r²SCAN run on palladium silicide (Pd2Si) (P6_3/mmc) finished: formation energy from the elements = -0.48 eV per atom; vs experiment: Pd2Si (P-62m): formation enthalpy -240.2 kJ/mol
PET-MAD-S 1.6 (machine-learned potential) run on Mg4ZnS5 (R-3m) finished: formation energy from the elements = -1.50 eV per atom
WC run on Sr2RuAuZn6 (C2/m) finished: formation energy from the elements = -0.11 eV per atom
HSE run on CaCuSb2 (P4/nmm) (remark: doubtful: it includes the strain energy of another functional's geometry) finished: formation energy from the elements = -0.54 eV per atom
r²SCAN run on Ta3Ir4Al (P4/mmm) finished: formation energy from the elements = -0.78 eV per atom
RPA@PBEsol run on VAu3 (Pm-3m) (remark: doubtful: it includes the strain energy of another functional's geometry) finished: formation energy from the elements = 0.06 eV per atom
r2SCAN+D3(BJ) run on CuGaAs2Se6 (P-31c) finished: formation energy from the elements = -0.14 eV per atom
MACE-MPA-0+D3(BJ) (machine-learned potential) run on HfTi2S6 (P-31m) finished: formation energy from the elements = -1.49 eV per atom
MACE-MPA-0 (machine-learned potential) run on Sc2TiN3 (P-3m1) finished: formation energy from the elements = -1.91 eV per atom
DFT-LDA run on strontium orthosilicate (Sr2SiO4) (I4/mmm) (remark: doubtful: it includes the strain energy of another functional's geometry) finished: formation energy from the elements = -3.27 eV per atom; vs experiment: Sr2SiO4 (phase not stated): formation enthalpy -549.99 kcal/mol (298 K)
HSE run on TlInCuCl2Br2 (Cmcm) (remark: doubtful: it includes the strain energy of another functional's geometry) finished: formation energy from the elements = -0.69 eV per atom
MACE-MPA-0 (machine-learned potential) run on Ni2Cu4SnSb7 (Pm) finished: formation energy from the elements = -0.01 eV per atom